DFT results

[PBEsol ΔSCF on r2SCAN+rVV10 geometries] α-cristobalite SiO2(101) surface with 4.9 single silanol groups per nm², surface O atom (bonded to H and Si, and to Ru of the adsorbate; 0.1 Å above the adsorbate-free surface's top heavy atom) beside the adsorbed product of the step O-Ru(C5H5)* + N2H4 → O-Ru(NHNH2)* + CpH (earlier: RuCp2 binds at O-H and loses Cp as CpH), coverage = 0.61/nm2 (remark: its lab check passed, but had no case like this; the product may have lower forms): core-level O 1s binding energy (from the vacuum level of the adsorbate-free surface, calibrated to one measured line) = 539.66 eV, core-level O 1s binding-energy shift (relative to the substrate's own line) = 1.72 eV
[PBEsol ΔSCF on r2SCAN+rVV10 geometries] bare monoclinic-phase HfO2 (001) substrate, surface O atom (bonded to H and 2 Hf; donating an H bond to Cl; 0.1 Å above the adsorbate-free surface's top heavy atom) beside reacted HCl (split into Cl (on Hf) and H (on O)), coverage = 0.95/nm2 (remark: its lab check passed, but had no case like this; the surface is metastable, as it has a lower form; other products may be lower): core-level O 1s binding energy (from the vacuum level of the adsorbate-free surface, calibrated to one measured line) = 537.53 eV, core-level O 1s binding-energy shift (relative to the substrate's own line) = 1.35 eV
[HSE06 ΔSCF on r2SCAN+rVV10 geometries] hydroxylated α-Al2O3(0001) (15.3 bridging OH/nm²), surface O atom (bonded to H and 2 Al, and to Mo of the adsorbate; level with the adsorbate-free surface's top heavy atom) beside the adsorbed product of the step O-H* + O-MoF5* → (O)2MoF4* + HF (earlier: MoF6 binds at O-H and loses F as HF), coverage = 0.73/nm2 (remark: its lab check passed, but had no case like this; the product may have lower forms): core-level O 1s binding energy (from the vacuum level of the adsorbate-free surface, calibrated to one measured line) = 536.34 eV, core-level O 1s binding-energy shift (relative to the substrate's own line) = 2.18 eV
[PBEsol ΔSCF on r2SCAN+rVV10 geometries] Si(100)-(2×1) with every dimer capped by one OH and one H, the OH groups aligned on one side of the row, surface O atom (bonded to H and Si, and to Hf of the adsorbate; donating an H bond to O; level with the adsorbate-free surface's top heavy atom) beside intact adsorbed HfI4, coverage = 0.85/nm2 (remark: its lab check passed, but had no case like this): core-level O 1s binding energy (from the vacuum level of the adsorbate-free surface, calibrated to one measured line) = 537.32 eV